Computed values

At the ωB97M-V//ωB97X-D3(BJ) level, the reactant complex (RC) of the protolysis MoO(NH2)3Cl(g) + NH3(g) → MoO(NH2)4(g) + HCl(g) (singlet) (remark: not checked against measurements) shows an enthalpy at 298 K relative to the separated reactants of -25.1 kJ/mol.